{"formula": "Nb₄N₅(100) (I4/m) grown on InGaSb₂(001) (P-4m2) [zincblende (100)]", "xc": "r²SCAN+rVV10", "shortest nearest-neighbor distance across the interface [angstrom]": 1.95, "interface dipole barrier [eV]": -1.13}
{"formula": "YSb(100) (Fm-3m) grown on SrGeO₃(10-1) (C2/c)", "xc": "r²SCAN+rVV10", "shortest nearest-neighbor distance across the interface [angstrom]": 2.00, "interface dipole barrier [eV]": 0.41}
{"formula": "Pt₂Si(112) (I4/mmm) grown on Ca₂SnO₄(101) (Pbam)", "xc": "r²SCAN+rVV10", "shortest nearest-neighbor distance across the interface [angstrom]": 1.66, "interface dipole barrier [eV]": 2.13}
{"formula": "P4/mmm MnGa(001) on P4/nmm ThOS(001)", "xc": "r²SCAN+rVV10", "shortest nearest-neighbor distance across the interface [angstrom]": 2.56}
{"formula": "Cmcm YGe3(010) on I41/amd ScPO4(110)", "xc": "r²SCAN+rVV10", "shortest nearest-neighbor distance across the interface [angstrom]": 2.26, "interface dipole barrier [eV]": -1.07}
{"formula": "YRh₂(110) (Fd-3m) grown on CdTe(110) (F-43m)", "xc": "r²SCAN+rVV10", "shortest nearest-neighbor distance across the interface [angstrom]": 2.61, "interface dipole barrier [eV]": -0.24}
{"formula": "TbHg(110) (Pm-3m) grown on GdGaO₃(100) (Pnma)", "xc": "r²SCAN+rVV10", "shortest nearest-neighbor distance across the interface [angstrom]": 2.16, "interface dipole barrier [eV]": 0.50}
{"formula": "CuSe₂(101) (Pnnm) grown on CdZnTe₂(001) (P-4m2) [zincblende (100)]", "xc": "r²SCAN+rVV10", "shortest nearest-neighbor distance across the interface [angstrom]": 2.55, "interface dipole barrier [eV]": 0.10}
{"formula": "I4/mmm La2BiO2(101) on Pnma La2TiO5(100)", "xc": "r²SCAN+rVV10", "shortest nearest-neighbor distance across the interface [angstrom]": 2.37, "interface dipole barrier [eV]": 0.06}
{"formula": "LaH₂(111) (Fm-3m) grown on Sr₄As₂O(001) (I4/mmm)", "xc": "r²SCAN+rVV10", "shortest nearest-neighbor distance across the interface [angstrom]": 2.37, "interface dipole barrier [eV]": 0.72}
{"formula": "Co(110) (Fm-3m) grown on BN(110) (F-43m)", "xc": "r²SCAN+rVV10", "shortest nearest-neighbor distance across the interface [angstrom]": 2.03, "interface dipole barrier [eV]": -1.02}
{"formula": "Th(100) (Fm-3m) grown on Bi₂Al₄O₉(001) (Pbam)", "xc": "r²SCAN+rVV10", "shortest nearest-neighbor distance across the interface [angstrom]": 2.21, "interface dipole barrier [eV]": 0.58}
{"formula": "TiSb₂(110) (I4/mcm) grown on SrCu₂O₂(100) (I4₁/amd)", "xc": "r²SCAN+rVV10", "shortest nearest-neighbor distance across the interface [angstrom]": 1.85, "interface dipole barrier [eV]": 1.52}
{"formula": "YB₆(110) (Pm-3m) grown on Sr₂In₂O₅(100) (Ima2)", "xc": "r²SCAN+rVV10", "shortest nearest-neighbor distance across the interface [angstrom]": 1.35}
{"formula": "P21/c Pd7Se2(001) on C2/m Al2O3(100)", "xc": "r²SCAN+rVV10", "shortest nearest-neighbor distance across the interface [angstrom]": 2.22, "interface dipole barrier [eV]": 0.52}
{"formula": "VRh₃(100) (Pm-3m) grown on SrTiN₂(001) (P4/nmm)", "xc": "r²SCAN+rVV10", "shortest nearest-neighbor distance across the interface [angstrom]": 1.95, "interface dipole barrier [eV]": 3.74}
{"formula": "P-6m2 LiPd(10-11) on I-42m Zr3GeO8(103)", "xc": "r²SCAN+rVV10", "shortest nearest-neighbor distance across the interface [angstrom]": 1.81, "interface dipole barrier [eV]": -2.22}
{"formula": "ZnSiAs₂(100) (I-42d) grown on ZnGeAs₂(100) (I-42d), coincidence cell 3", "xc": "r²SCAN+rVV10", "distance between the closest film and substrate atoms [angstrom]": 2.39}
{"formula": "Pm-3m LaPd3(111) on P-3c1 Mg4Nb2O9(0001)", "xc": "r²SCAN+rVV10", "shortest nearest-neighbor distance across the interface [angstrom]": 2.50, "interface dipole barrier [eV]": 1.15}
{"formula": "Tb(10-10) (P6₃/mmc) grown on GaAs(100) (F-43m)", "xc": "r²SCAN+rVV10", "shortest nearest-neighbor distance across the interface [angstrom]": 2.79}
{"formula": "I-4 Ti3Ge(101) on P63/mmc K3P(10-10)", "xc": "r²SCAN+rVV10", "shortest nearest-neighbor distance across the interface [angstrom]": 2.39, "interface dipole barrier [eV]": 2.15}
{"formula": "I41/amd YSi2(001) on F-43m InSb(110)", "xc": "r²SCAN+rVV10", "shortest nearest-neighbor distance across the interface [angstrom]": 2.59, "interface dipole barrier [eV]": 0.30}
{"formula": "PtIn₂(110) (Fm-3m) grown on GaSb(110) (F-43m)", "xc": "r²SCAN+rVV10", "shortest nearest-neighbor distance across the interface [angstrom]": 2.67, "interface dipole barrier [eV]": 0.15}
{"formula": "Nb₂₁S₈(110) (I4/m) grown on As₂Te₃(201) (C2/m)", "xc": "r²SCAN+rVV10", "shortest nearest-neighbor distance across the interface [angstrom]": 2.53, "interface dipole barrier [eV]": -1.12}
{"formula": "R-3m Bi(01-12) on Pna21 ZnSiN2(010)", "xc": "r²SCAN+rVV10", "shortest nearest-neighbor distance across the interface [angstrom]": 2.38, "interface dipole barrier [eV]": -0.82}
{"formula": "Fm-3m NdSe(100) on F-43m TmNiSb(110)", "xc": "r²SCAN+rVV10", "shortest nearest-neighbor distance across the interface [angstrom]": 2.70, "interface dipole barrier [eV]": -1.42}
{"formula": "MoP(10-11) (P-6m2) grown on ScF₃(110) (Pm-3m)", "xc": "r²SCAN+rVV10", "shortest nearest-neighbor distance across the interface [angstrom]": 2.10, "interface dipole barrier [eV]": -1.93}
{"formula": "ThOS(001) (P4/nmm) grown on MgAl₂O₄(100) (Fd-3m)", "xc": "r²SCAN+rVV10", "shortest nearest-neighbor distance across the interface [angstrom]": 2.23}
{"formula": "YB₄(100) (P4/mbm) grown on InSe(0001) (P-6m2)", "xc": "r²SCAN+rVV10", "shortest nearest-neighbor distance across the interface [angstrom]": 1.98, "interface dipole barrier [eV]": -1.54}
{"formula": "ThN(111) (Fm-3m) grown on SiO₂(10-10) (P3₂21)", "xc": "r²SCAN+rVV10", "shortest nearest-neighbor distance across the interface [angstrom]": 2.34}
{"formula": "Al₂O₃(01-12) (R-3c) grown on SiO₂(001) (I-42d)", "xc": "r²SCAN+rVV10", "shortest nearest-neighbor distance across the interface [angstrom]": 1.68, "interface dipole barrier [eV]": -2.17}
{"formula": "ScAl₃(110) (Pm-3m) grown on Rh₂S₃(100) (Pbcn)", "xc": "r²SCAN+rVV10", "shortest nearest-neighbor distance across the interface [angstrom]": 2.27, "interface dipole barrier [eV]": -1.36}